Calculated properties

Compound; System; Theory; Remark; Adatom binding energy E_b, free-atom reference (positive = bound) [eV]
single Ru adatom on Si(100)-(2×1), with one OH and one H on each dimer, and every OH on the same side of the row; with any surface reaction taken into account; rev-vdW-DF2; "the same calculation in r2SCAN+rVV10 missed its lab check; an atom lies within the surface; it reacts with the surface, and a lower structure may well be missing"; 5.44
a single Ni adatom on bare cubic TaN(100), distorted; unreacted with the surface; r2SCAN+rVV10; "this method missed its lab check; the slab's magnetism may be an artefact; a soft, vacancy-free slab, unlike the real crystal"; 3.17
one Ta atom adsorbed on O-covered TiN(111) (1 ML O at the positions of the next N plane); prior to any reaction with the substrate; r2SCAN+rVV10; "this method missed its lab check; an idealized termination"; 5.83
single Ir adatom on α-cristobalite SiO2(101) with 4.9 Cl per nm²; prior to any reaction with the substrate; r2SCAN+rVV10; "this method missed its lab check; rests on an intact structure that is metastable against reacting with the surface"; 1.60
single Mo adatom on fluorinated α-Al2O3(0001), with 15.3 bridging F per nm²; prior to any reaction with the substrate; DFT-PBEsol; the same calculation in r2SCAN+rVV10 missed its lab check; 0.01
isolated Ag adatom on clean m-HfO₂(-111); prior to any reaction with the substrate; HSE06+D3(BJ)//r2SCAN+rVV10; the same calculation in r2SCAN+rVV10 missed its lab check; 0.81
single Ir adatom on bare bixbyite In2O3(111); with any surface reaction taken into account; rev-vdW-DF2; "the same calculation in r2SCAN+rVV10 missed its lab check; it reacts with the surface, and a lower structure may well be missing"; 4.82
single Al_ad on clean W₂N(001) (β-Mo₂N type, tetragonal); prior to any reaction with the substrate; r2SCAN+rVV10; "this method missed its lab check; the slab's magnetism may be an artefact; the surface is metastable, as it has a lower form"; 4.51